First-principles data

La3Ni4Si4 (Immm) (r2SCAN structure, axes a < b < c) was studied in r2SCAN, where its product ρλ of resistivity and mean free path (constant mean free path, along a) equals 12.4 ×10⁻¹⁶ Ω m², its product ρλ of resistivity and mean free path (constant mean free path, along b) equals 14.9 ×10⁻¹⁶ Ω m², its product ρλ of resistivity and mean free path (constant mean free path, along c) equals 23.4 ×10⁻¹⁶ Ω m² and its product ρλ of resistivity and mean free path (constant mean free path, from the conductivity's mean over directions) equals 15.8 ×10⁻¹⁶ Ω m².